Nb₂AlC MAX phase (space group P6₃/mmc), single-crystalline, (10-11) top surface, I ∥ [-12-10], specularity parameter p = 0 at all surfaces; r2SCAN + a Boltzmann size-effect model (remark: not checked against measurements; its bulk resistivity comes from a calculation that missed its lab check); electrical resistivity as a 5 nm thin film at 295 K: 20.6 μΩ-cm; electrical resistivity as a 10 nm thin film at 295 K: 16.5 μΩ-cm; electrical resistivity as a 20 nm thin film at 295 K: 14.2 μΩ-cm
Ta₃B₂ (space group P4/mbm), (111) single crystal, in-plane transport perpendicular to [10-1], fully diffuse surface scattering (p = 0); r2SCAN + a Boltzmann size-effect model (remark: not checked against measurements; its bulk resistivity comes from a calculation that missed its lab check); electrical resistivity as a 5 nm thin film at 295 K: 28.0 μΩ-cm; electrical resistivity as a 10 nm thin film at 295 K: 19.6 μΩ-cm; electrical resistivity as a 20 nm thin film at 295 K: 15.0 μΩ-cm
TiRe (space group Pm-3m), averaged over orientations, single crystal with fully diffuse surfaces; r2SCAN + a Boltzmann size-effect model (remark: not checked against measurements; its bulk resistivity comes from a calculation that missed its lab check); electrical resistivity as a 5 nm thin film at 295 K: 12.6 μΩ-cm; electrical resistivity as a 10 nm thin film at 295 K: 9.67 μΩ-cm; electrical resistivity as a 20 nm thin film at 295 K: 8.07 μΩ-cm; electrical resistivity as a 50 nm thin film at 295 K: 7.12 μΩ-cm
LuPdAl (space group P-62m), (11-20) single crystal, in-plane transport perpendicular to [0001], fully diffuse surface scattering (p = 0); PBEsol + a Boltzmann size-effect model (remark: not checked against measurements; its bulk resistivity comes from a calculation that missed its lab check; the lattice has imaginary phonons at 295 K in one or more functionals); electrical resistivity as a 5 nm thin film at 295 K: 58.9 μΩ-cm; electrical resistivity as a 10 nm thin film at 295 K: 48.5 μΩ-cm; electrical resistivity as a 20 nm thin film at 295 K: 43.3 μΩ-cm
MoP (space group P-6m2), (10-11) top surface, current along [-12-10], single crystal with fully diffuse surfaces; r2SCAN + a Boltzmann size-effect model (remark: not checked against measurements; its bulk resistivity comes from a calculation that missed its lab check); electrical resistivity as a 5 nm thin film at 295 K: 24.2 μΩ-cm; electrical resistivity as a 10 nm thin film at 295 K: 18.4 μΩ-cm; electrical resistivity as a 20 nm thin film at 295 K: 15.3 μΩ-cm
Mg2Ni3P (space group R-3m), (11-20) top surface, current along [1-10-1], single crystal with fully diffuse surfaces; r2SCAN + a Boltzmann size-effect model (remark: not checked against measurements; its bulk resistivity comes from a calculation that missed its lab check); electrical resistivity as a 5 nm thin film at 295 K: 21.3 μΩ-cm; electrical resistivity as a 10 nm thin film at 295 K: 18.5 μΩ-cm; electrical resistivity as a 20 nm thin film at 295 K: 17.0 μΩ-cm
CaNi₂Si (space group P6₃/mmc), (0001) single crystal, in-plane transport perpendicular to [11-20], fully diffuse surface scattering (p = 0); r2SCAN + a Boltzmann size-effect model (remark: not checked against measurements; its bulk resistivity comes from a calculation that missed its lab check); electrical resistivity as a 5 nm thin film at 295 K: 11.6 μΩ-cm; electrical resistivity as a 10 nm thin film at 295 K: 10.2 μΩ-cm; electrical resistivity as a 20 nm thin film at 295 K: 9.29 μΩ-cm
D022 TaNi₃ (space group I4/mmm), (101) single crystal, in-plane transport perpendicular to [010], fully diffuse surface scattering (p = 0); r2SCAN + a Boltzmann size-effect model (remark: not checked against measurements; its bulk resistivity comes from a calculation that missed its lab check); electrical resistivity as a 5 nm thin film at 295 K: 23.5 μΩ-cm; electrical resistivity as a 10 nm thin film at 295 K: 17.5 μΩ-cm; electrical resistivity as a 20 nm thin film at 295 K: 14.2 μΩ-cm
L12 ScGa₃ (space group Pm-3m), monocrystalline, zero surface specularity, mean over crystallographic orientations; RPBE + a Boltzmann size-effect model (remark: not checked against measurements; its bulk resistivity comes from a calculation that missed its lab check); electrical resistivity as a 5 nm thin film at 295 K: 23.2 μΩ-cm; electrical resistivity as a 10 nm thin film at 295 K: 18.6 μΩ-cm; electrical resistivity as a 20 nm thin film at 295 K: 16.3 μΩ-cm; electrical resistivity as a 50 nm thin film at 295 K: 14.9 μΩ-cm
dizirconium silicide (Zr₂Si) (space group I4/mcm), monocrystalline, zero surface specularity, mean over crystallographic orientations; RPBE + a Boltzmann size-effect model (remark: not checked against measurements; its bulk resistivity comes from a calculation that missed its lab check); electrical resistivity as a 5 nm thin film at 295 K: 49.2 μΩ-cm; electrical resistivity as a 10 nm thin film at 295 K: 38.1 μΩ-cm; electrical resistivity as a 20 nm thin film at 295 K: 32.2 μΩ-cm; electrical resistivity as a 50 nm thin film at 295 K: 28.8 μΩ-cm
RuSb (space group Pnma), monocrystalline, zero surface specularity, mean over crystallographic orientations; r2SCAN+SOC + a Boltzmann size-effect model (remark: not checked against measurements; its bulk resistivity comes from a calculation that missed its lab check); electrical resistivity as a 5 nm thin film at 295 K: 86.2 μΩ-cm; electrical resistivity as a 10 nm thin film at 295 K: 78.7 μΩ-cm; electrical resistivity as a 20 nm thin film at 295 K: 75.2 μΩ-cm; electrical resistivity as a 50 nm thin film at 295 K: 73.2 μΩ-cm
L12 NbZn₃, single-crystalline, (001) top surface, I ∥ [100], specularity parameter p = 0 at all surfaces; r2SCAN + a Boltzmann size-effect model (remark: not checked against measurements; its bulk resistivity comes from a calculation that missed its lab check); electrical resistivity as a 5 nm thin film at 295 K: 23.4 μΩ-cm; electrical resistivity as a 10 nm thin film at 295 K: 18.3 μΩ-cm; electrical resistivity as a 20 nm thin film at 295 K: 15.1 μΩ-cm
RhB (space group P63/mmc), averaged over orientations, single crystal with fully diffuse surfaces; r2SCAN+SOC + a Boltzmann size-effect model (remark: not checked against measurements; its bulk resistivity comes from a calculation that missed its lab check); electrical resistivity as a 5 nm thin film at 295 K: 24.6 μΩ-cm; electrical resistivity as a 10 nm thin film at 295 K: 16.8 μΩ-cm; electrical resistivity as a 20 nm thin film at 295 K: 12.4 μΩ-cm; electrical resistivity as a 50 nm thin film at 295 K: 9.48 μΩ-cm
L12-ordered CuAu₃, monocrystalline, zero surface specularity, mean over crystallographic orientations; PBEsol + a Boltzmann size-effect model (remark: not checked against measurements; its bulk resistivity comes from a calculation that missed its lab check); electrical resistivity as a 5 nm thin film at 295 K: 14.6 μΩ-cm; electrical resistivity as a 10 nm thin film at 295 K: 10.1 μΩ-cm; electrical resistivity as a 20 nm thin film at 295 K: 7.57 μΩ-cm; electrical resistivity as a 50 nm thin film at 295 K: 5.90 μΩ-cm
beta1-NiZn, single-crystalline, (001) top surface, I ∥ [100], specularity parameter p = 0 at all surfaces; r2SCAN + a Boltzmann size-effect model (remark: not checked against measurements; its bulk resistivity comes from a calculation that missed its lab check); electrical resistivity as a 5 nm thin film at 295 K: 28.7 μΩ-cm; electrical resistivity as a 10 nm thin film at 295 K: 17.1 μΩ-cm; electrical resistivity as a 20 nm thin film at 295 K: 10.9 μΩ-cm
Pt₅AgSi (space group P4/mmm), (110) single crystal, in-plane transport perpendicular to [1-10], fully diffuse surface scattering (p = 0); r2SCAN + a Boltzmann size-effect model (remark: not checked against measurements; its bulk resistivity comes from a calculation that missed its lab check); electrical resistivity as a 5 nm thin film at 295 K: 23.9 μΩ-cm; electrical resistivity as a 10 nm thin film at 295 K: 19.4 μΩ-cm; electrical resistivity as a 20 nm thin film at 295 K: 17.2 μΩ-cm